Simulation summary

Within r2SCAN+rVV10, a vacuum-separated Hf$_{0.5}$Zr$_{0.5}$O$_{2}$ (111) slab containing 5 cation planes and constructed from the nonpolar orthorhombic structure (space group Pbcn) (-1.5% equibiaxial strain, adsorbate-free, plane-by-plane Hf/Zr alternation, hkl relative to a 4.9 × 5.7 × 5.2 Å cell) (remark: not checked against measurements; it may have no barrier to the lower form; only metastable) is found to have an average bond length in cation layer 1 from the positive polar surface of 2.098 Å, an average bond length in cation layer 2 from the positive polar surface of 2.116 Å, an average bond length in cation layer 3 from the positive polar surface of 2.110 Å, an average bond length in cation layer 4 from the positive polar surface of 2.102 Å and an average bond length in cation layer 5 from the positive polar surface of 2.085 Å.